## Ba2 Br3 H3 O3 Sr1 in No. 146
r2SCAN+D4 results
energy of formation: -2.28 eV per atom

## Fe2CoGe in F-43m
PET-OMat-S (machine-learned potential) results
energy of formation: -0.17 eV per atom